Calculated properties

Compound	Space group	Theory	Density of electronic states g(E) within roughly 0.4 eV on either side of the Fermi level [states/eV per atom]
trigonal ordered Ga₀.₅Al₀.₅As₀.₂₅Sb₀.₇₅	P3m1	PBEsol	0.050